crystal  symmetry  functional  density of states within about 0.4 eV of the Fermi level [states/eV per atom]
Ge3SiC  C2/m  GFN1-xTB (tight binding)  0.126
Pd<sub>5</sub>HgSe  P4/mmm, No. 123  HSE06  0.245